DFT results

Compound & Space group & Theory & L* & CIE a* & CIELAB yellow-blue coordinate b* & Chroma (C*ab) \\
\hline
Y2TaPd9 & P4/mmm & DFT (r2SCAN) & 81 & 1 & 4 & 4 \\